Simulation summary

formula & symmetry & case & functional & peak figure of merit with holes at 900 K for the lattice scaled from 300 K \\
\hline
tetragonal ordered Cd$_{0.25}$Zn$_{0.75}$S & I-42m, #121 & temperature: 900, bands: hse06, carriers: holes, doping: 19 & derived from AMSET without the carriers' screening of phonons (r²SCAN's bands fitted to HSE06's, with spin-orbit coupling), and from the phonons' Boltzmann equation (r²SCAN+rVV10) & 0.408 \\